First-principles data

hybrid DFT (HSE06) predicts that monoclinic Cd31CmPTe23S8 (Cm) has a calculated band gap of 1.43 eV.
r2SCAN+rVV10 predicts that Tl4ZrTe4 (R-3) has a calculated band gap of 0.57 eV.
DFT (r2SCAN) gives rhombohedral ErAl3Ge3 (R-3) (remark: 4f levels left out) a calculated band gap of 0.00 eV.
DFT (r2SCAN) predicts that hexagonal lithium fluoride (LiF) (P63/mmc) has a calculated band gap of 10.17 eV. Experiment gives LiF (Fm-3m) a band gap of 13.7 eV (single crystal, direct).
r2SCAN+rVV10 predicts that orthorhombic GaAlSbAs (I212121) has a calculated band gap of 1.05 eV.
hybrid DFT (HSE06) gives BiOSe (I4/mmm) a calculated band gap of 1.07 eV.
hybrid DFT (HSE06) predicts that cubic Li3B3Te2O12 (Ia-3d) has a calculated band gap of 5.17 eV.
DFT (r2SCAN) gives tetragonal BeSn2Si2O7 (P-421m) a calculated band gap of 4.00 eV.